Simulation summary

HISS run on O vacancy near the interface of monoclinic HfO2 with its (001) face on amorphous SiO2, 6.2 Å from interface 2 in a-SiO2, coordinated by 2 Si (remark: one site in one model; shallow levels aren't counted; includes a wider rearrangement of the stack) finished: stable charge state with the Fermi level at the VBM of monoclinic HfO2 = 2 e, charge state of lowest formation energy, Fermi level at the CBM of monoclinic HfO2 = 0.00 e